| formula | space group | method | result |
|---|---|---|---|
| tetragonal strontium iridium oxide (Sr11Ir4O24) | I41/a | r²SCAN | average volume per atom 14.1 A^3/atom |
| trigonal InSb4Te7 | P-3m1 | r²SCAN+rVV10 | intensity reflection coefficient at 450 nm 72 %; intensity reflection coefficient at 550 nm 67 %; intensity reflection coefficient at 633 nm 65 %; intensity reflection coefficient at 650 nm 65 % |
| Mg5Sb | Cmmm | r²SCAN | average volume per atom 22.6 A^3/atom |
| tetragonal HfPt5Au2 intermetallic | I4/mmm | r²SCAN | g(EF) 0.58 per eV per atom |
| monoclinic Ba3Ag3Ga intermetallic | C2/m | r²SCAN | partial DOS of Ba 5d states at EF per eV and Ba atom 0.87; partial DOS of Ag 4d states at EF per eV and Ag atom 0.037; partial DOS of Ga 4s states at EF per eV and Ga atom 0.040; partial DOS of Ga 4p states at EF per eV and Ga atom 0.78 |
| rhombohedral yttrium silver bismuth sulfide (Y4AgBiS8) | R3m | r²SCAN+rVV10 | effective mass of conduction electrons within the a–b plane 0.72 m0; electron effective mass along the c axis 0.88 m0 |
| monoclinic La2Zn intermetallic | C2/m | r²SCAN | intraband plasma frequency 2.89 eV; RMS Fermi velocity 3.25 ×10⁵ m/s; product of resistivity and mean free path 20.3 ×10⁻¹⁶ Ω m²; minimum plasma frequency 2.83 eV; ωp,max 2.98 eV; resistivity × MFP along the best axis 19.1 ×10⁻¹⁶ Ω m² |
| BaSr3Ca4 | Immm | r²SCAN | E_f 0.07 eV/atom |
| tetragonal La2Cu3AgSn4 intermetallic | P-4m2 | r²SCAN | Im ε_inter at ħω = 3 eV 14; Im ε_inter at ħω = 5 eV 7.6 |
| CaPtSi3 | I4mm | r²SCAN | intensity reflection coefficient at 450 nm 50 %; intensity reflection coefficient at 550 nm 46 %; intensity reflection coefficient at 633 nm 53 %; intensity reflection coefficient at 650 nm 54 % |
| K2ZnSbH | P21/m | r²SCAN+rVV10 | electron band mass 0.77 m0 |
| orthorhombic Y2Au3Ga intermetallic | Pmm2 | r²SCAN | G 33.3 GPa; Young's modulus (Y) 89.8 GPa; negative ratio of transverse to axial strain 0.35; crystal density 10.9 g/cm³; bulk modulus of elasticity 91.2 GPa; elastic anisotropy (universal index) 0.53 |